The reaction [C5H7O2]* + Mo(CO)6 → [C5H7O2]Mo(CO)5* + CO at a full inhibitor layer of acetylacetone (enol) (bound by Hacac → C5H7O2* + ½ H2; 3.3 per nm²) on bare Mo(110) (1.54 nm² cell) was studied in r2SCAN+rVV10 (remark: an unconfirmed saddle), where its Mo–O distance between the reacting atoms in the transition state equals 2.71 Å and its Mo–C distance between the reacting atoms in the transition state equals 2.80 Å.
The reaction MoOF4 → MoF4* + O* at a full inhibitor layer of aniline (bound by aniline → C6H6N* + ½ H2; 2.0 per nm²), less one molecule per cell, on W (110), bare (1.48 nm² of surface per supercell) was studied in r2SCAN+rVV10, where its Mo–O distance between the reacting atoms in the transition state equals 2.43 Å, its Mo–W distance between the reacting atoms in the transition state equals 2.50 Å and its O–W distance between the reacting atoms in the transition state equals 2.02 Å.
Within r2SCAN+rVV10, the reaction Mo(CO)6 → Mo(CO)5* + CO at a full inhibitor layer of 1,2,4-triazole (bound by triazole + OH* → C2H2N3* + H2O; 3.4 per nm²), less one molecule per cell, on a-SiO₂ slab with 4.1 surface OH per nm² (1.45 nm² of surface per supercell) (remark: one patch of a glass that a learned potential made; the slab has a lower form) is found to have a Mo–O distance between the reacting atoms in the transition state of 3.06 Å and a Mo–C distance between the reacting atoms in the transition state of 3.39 Å.
Within r2SCAN+rVV10, the reaction Mo(CO)6 → Mo(CO)5* + CO at a full inhibitor layer of acetylacetone (enol) (bound by Hacac + OH* → C5H7O2* + H2O; 3.6 per nm²) on a-Al₂O₃ slab with 7.2 surface OH per nm² (1.11 nm² of surface per supercell) (remark: a surface atom is drawn up, over an unknown barrier; an unconfirmed saddle; one patch of a glass that a learned potential made; the slab has a lower form) is found to have a Mo–O distance between the reacting atoms in the transition state of 2.73 Å and a Mo–C distance between the reacting atoms in the transition state of 2.85 Å.